Simulation summary

1. SbB5N6 (P-6m2, #187): PBE+D3(BJ) volume 11.8 Å³/atom
2. GeSi2O6 (C2, #5), (001) in-plane biaxial strain of -1.5%: HSE06@PBE calculated band gap 6.73 eV
3. Na3As (P63/mmc): GGA-PBE calculated smallest direct gap 0.167 eV
4. MnAs (P63/mmc, #194), starting from the P63/mmc structure: GGA-PBEsol density 7.241 g/cm³, mean distance to the nearest neighbour 2.465 Å, lattice constant a 3.588 Å, lattice constant c 5.342 Å, shortest distance from Mn to another atom 2.465 Å [experimental value: density 6.18 g/cm³, a = 3.72, c = 5.7 Å (NiAs type, composition may deviate from nominal)]